Computed values

- CsTh2As2P (space group P-3m1): r2SCAN+rVV10 calculated Eg (direct) 0.93 eV
- BeNaB3O6 (space group #20): DFT (r2SCAN) density ρ 2.20 g/cm3, crystal binding energy relative to isolated atoms 6.24 eV per atom
- Ni21Mg2B6 (space group #225): DFT (r2SCAN) modulus of rigidity 96 GPa, elastic modulus 251 GPa
- AlGd2O3N (space group #107): hybrid DFT (HSE06) calculated VBM–CBM gap 2.26 eV
- W4KN6 (space group #187): DFT (r2SCAN) enthalpy of formation -0.51 eV per atom
- Lu4SeSI4 (space group #166): r2SCAN+D4 enthalpy of formation -1.61 eV per atom
- Al3Au4 (space group #139): DFT (r2SCAN) atomic volume 16.4 Å3/atom
- MgBaSbF (space group #129): the study of doping limits (r2SCAN+rVV10, against HSE06's band edges) p-type pinning energy relative to the VBM 0.01 eV, EC − EF at the n-type doping limit -0.23 eV, larger of the doping-limit offsets EC − E_lim(n) and E_lim(p) − EV 0.01 eV
- HfCuNaSe3 (space group #62): the study of doping limits (r2SCAN, against HSE06's band edges) p-type pinning energy relative to the VBM -0.64 eV, EC − EF at the n-type doping limit 0.31 eV
- TiNi2Si2O8 (space group #4), element: Li: derived from the filling of voids (a learned potential's choice of filling) specific capacity Q at full Li insertion 75 mAh/g
- Al4Cu3BiO12 (space group #204), neutral O monovacancy (V_O): DFT (r2SCAN) vacancy-induced Δμ_tot 2 μ_B
- Ta2Sn3Zn2O13 (space group #2), (103) surface plane: DFT (r2SCAN) surface energy γ 1.37 J m⁻²
- RhRe (space group #62): DFT (r2SCAN) majority-minus-minority spin polarisation of the current 0.00 %, minimum plasma frequency over all directions 3.83 eV, maximum directional plasma frequency ωp,max 4.56 eV, ρλ figure of merit 12.6 10⁻¹⁶ Ω m², (ρλ)_min (best transport axis) 10.0 10⁻¹⁶ Ω m², ρ0λ along the worst transport axis 14.9 10⁻¹⁶ Ω m²
- RuNiMo2 (space group #59): DFT (r2SCAN) net spin moment 0.00 μ_B/atom
- Ga2Zn4Ir5Nb5Mg2Li2 (space group #44): hybrid DFT (HSE06) calculated Eg (direct) 1.43 eV, calculated E_gap with SO coupling 1.11 eV
- double perovskite TiMgLa2O6, (010) surface plane: DFT (r2SCAN) r2SCAN molecular adsorption energy of CH4 -0.21 eV
- ZnK2Si4 (space group #115): hybrid DFT (HSE06) calculated VBM–CBM gap 1.73 eV
- VTa3P4 (space group #25): DFT (r2SCAN) enthalpy of formation -0.97 eV per atom
- filled skutterudite Fe4ThP12: DFT (PBEsol) density ρ 5.96 g/cm3
- CsKAuTeCl (space group Cmc21): DFT (r2SCAN) net spin moment 0.00 μ_B/atom
- ZrMgO3 (space group #161): DFT (r2SCAN) atomic volume 11.5 Å3/atom
- PdTa6Po (space group #63): DFT (r2SCAN) modulus of rigidity 40 GPa, elastic modulus 109 GPa
- Ca7Y8Mn8GeNb8O48 (space group #1): DFT (r2SCAN) atomic volume 12.2 Å3/atom
- Sr3N8 (space group P4/mmm): r2SCAN+rVV10 density ρ 3.44 g/cm3, signed distance to the hull of all other phases (positive above) 73 meV/atom, crystal binding energy relative to isolated atoms 4.55 eV per atom
- Sc8HTe12 (space group C2), no spin: r2SCAN+rVV10 enthalpy of formation -1.31 eV per atom
- Ag3AsS4 (space group #31): DFT (r2SCAN) modulus of rigidity 12 GPa, elastic modulus 34 GPa
- GaAsO4 (space group #82): HSE06 with spin-orbit coupling where it matters, over all directions effective mass of electrons 0.51 m_e
- Sr5CdP2F (space group I4/mcm): DFT (r2SCAN) atomic volume 29.7 Å3/atom
- PdNiP4 (space group #2): r2SCAN+rVV10 B0 124 GPa
- Sc3CsO5 (space group #63): DFT (r2SCAN) enthalpy of formation -3.41 eV per atom
- Ta8Mo4AsSe23 (space group Cm): r2SCAN+rVV10 (remark: the magnetic order is undecided) max. atomic moment 0.09 μ_B, absolute spin polarisation at the Fermi level 46 %
- Cs3AsSe4 (space group #62), start: r²SCAN: GW (G0W0 from r2SCAN) calculated VBM–CBM gap 3.36 eV